DFT results

AgTaSi2O7 (space group P4bm, No. 100)
functional: HSE
calculated least direct gap: 4.86 eV
calculated band gap with spin-orbit coupling: 4.81 eV

CsGaSCl2 (space group Immm)
functional: HSE
calculated least direct gap: 4.66 eV
calculated band gap with spin-orbit coupling: 4.66 eV
density: 2.77 g/cm³
energy above competing phases: 17 meV/atom